Computed values

Within r²SCAN-D4//ωB97X-D3(BJ), gaseous CoCp(CO)(thf)⁺ (doublet, cation of: carbonyl(cyclopentadienyl)(tetrahydrofuran)cobalt) is found to have an E_elec(S = 3/2) − E_elec(S = 1/2) of 0.91 eV.